Crystal; Symmetry; System; Method; Remark; Result
gas-phase reaction Cr(CO)5(OH2) → Cr(CO)4(OH2) + CO; -; -; a collision-limit estimate on CCSD(T)//PBE0-D3(BJ); "not checked against measurements; a structure keeps a stray imaginary mode; the program warned about an electronic state"; "log₁₀ of the upper-bound high-pressure-limit rate coefficient in s⁻¹ at 200 °C 3.2; log₁₀ of the upper-bound high-pressure-limit rate coefficient in s⁻¹ at 300 °C 5.7; log₁₀ of the upper-bound high-pressure-limit rate coefficient in s⁻¹ at 400 °C 7.5"
gaseous LaCl2Br; -; name: bromodichlorolanthanum; B2GP-PLYP-D3(BJ)//ωB97X-D3(BJ); not checked against measurements; "IP_ad 9.75 eV; vertical electron affinity (VEA) 1.43 eV; AEA 1.51 eV; anion vertical electron detachment energy (VEDE) 1.63 eV"
monoclinic hafnium dioxide; P21/c; Co_Hf, in its lowest form at each charge; HSE; not checked against measurements; "defect relaxation volume in charge state -2 at E_F = E_VBM 2.1 Å^3; relaxation volume for q = -2, E_F at the CBM 2.0 Å^3"
CH4 adsorbed on the Mo(110) surface precovered with 7.1 × 10^14 CH3/cm²; -; 1.12 nm² cell; rev-vdW-DF2; -; carbon–hydrogen bond length in the adsorbate 1.10 Å
the gas-phase dissociation Sb(OH)3⁺ → Sb(OH)2⁺ + OH; -; -; ωB97M-V//ωB97X-D3(BJ); not checked against measurements; 0 K dissociation energy 1.43 eV
InGaZnO4; P2/m; Mn on Ga's site, with its cations ordered, net spin 2 μB at charge +2 and 3 μB at charge +1; HSE; such energies were too low in their lab check; "vertical PL energy, conduction band electron captured by the defect at q = +2 1.47 eV; E_opt (vertical), hole photoionization to the valence band from charge +2 1.55 eV"
reaction C2H5I(g) + e⁻ → C2H5⁺(g) + I⁻(g) + e⁻; -; parent molecule: iodoethane; r2SCAN-D4//ωB97X-D3(BJ); not checked against measurements; thermochemical threshold E_th(0 K) 7.46 eV
gas-phase reaction LaBr → La + Br; -; -; ωB97M(2)//PBE0-D3(BJ); "not checked against measurements; a ground state's spin is unsure; spin-orbit coupling is treated only roughly"; bond-breaking enthalpy at 298 K 432.2 kJ mol⁻¹
dihafnium silicide (Hf2Si); I4/mcm; off-center N on the Si site; LAK + defect scattering theory; not checked against measurements; direction-averaged residual resistivity per atomic percent in the dilute limit 16.0 μΩ cm per at.%
gaseous MoCl(OMe); -; name: chloro(methoxo)molybdenum; r2SCAN-D4//ωB97X-D3(BJ); not checked against measurements; "VIE 7.81 eV; IP_ad 7.31 eV; vertical electron affinity (VEA) 0.64 eV; AEA 1.41 eV; anion vertical electron detachment energy (VEDE) 1.92 eV"
tetragonal (P42/nmc) HfO2 with Al on 6.25% of the cation sites and compensating vacancies on 1.56% of the O sites; -; clamped to the polar phase's (111) plane at -2% biaxial strain, in its own lowest orientation, one quasi-random Hf30Al2O63 cell; HSE06 on r2SCAN+rVV10 geometries; "not checked against measurements; the tetragonal cell is distorted, and is tetragonal only on average"; calculated bandgap (counting any defect levels) 5.9 eV
BiSbTe3; P2/m; Ta_Bi, an ordered alloy; HSE; -; "Ta–Te nearest-neighbour bond length for charge +2 2.77 Å; off-center displacement of Ta (charge state +2) 0.24 Å; Ta–Te nearest-neighbour bond length for charge +1 2.79 Å; off-center displacement of Ta (charge state +1) 0.22 Å; Ta–Te nearest-neighbour bond length for charge 0 2.81 Å; off-center displacement of Ta (charge state 0) 0.20 Å"